DFT results

trigonal HfSnSe2Te2 [P-3m1, trigonal] was studied in HSE06+D3(BJ), where its bulk modulus equals 40 GPa. tetragonal CdY2ScC (cadmium yttrium scandium carbide) [P4/mmm, tetragonal] was studied in HSE, where its bulk modulus equals 83 GPa. cubic Mg-Pt-Zn compound MgPt6Zn [Fm-3m, cubic] was studied in PET-OMAD-S (machine-learned potential), where its bulk modulus equals 205 GPa. CdZnAl3InO8 [Cm] was studied in GGA-PBEsol, where its bulk modulus equals 173 GPa. orthorhombic YTaN2O [Ima2, orthorhombic] was studied in GGA-PBEsol, where its bulk modulus equals 224 GPa. Within HSE, Ta2Mn [I4/mmm] is found to have a bulk modulus of 236 GPa. tetragonal Ti-Cu-Al compound TiCuAl2 [P4/mmm, tetragonal] was studied in PET-OMat-S (machine-learned potential), where its bulk modulus equals 114 GPa. tetragonal Au-Pd-Zn compound AuPd2Zn [P4/mmm, tetragonal] was studied in PET-OMAD-S (machine-learned potential), where its bulk modulus equals 167 GPa.